First-principles data

PBEsol ΔSCF on r2SCAN+rVV10 geometries run on W(110) (clean surface), surface W atom (bonded to 10 W, and to S of the adsorbate; level with the adsorbate-free surface's top heavy atom; one of 3 alike) beside reacted H2S (split into S (on W) and 2 × H (on W)), coverage 0.88 per nm² (remark: its lab check passed, but had no case like this; other products may be lower) finished: W 4f7/2 core-electron binding energy (CEBE) from EF on a scale anchored to one measured line = 31.27 eV, W 4f7/2 chemical shift referenced to the substrate's own W 4f7/2 line = -0.12 eV